DFT results

[r2SCAN meta-GGA] ZrCu4Cd (space group F-43m): computed Eg = 0.00 eV